Compound & System & Functional & Remark & Zn 1s binding energy shift in the initial-state approximation, relative to the Zn mean in the pristine film [eV] \\
\hline
non-crystalline InGaZnO$_{4}$ formed by cooling at 270 kelvin per picosecond & Zn atom (neighbours O at 1.93, 1.95, 1.99 and 2.12 Å; nearest metal Ga at 3.22 Å), pristine, quenched model 7 & DFT-r2SCAN & not checked against measurements; a learned potential made the glass & -0.34 \\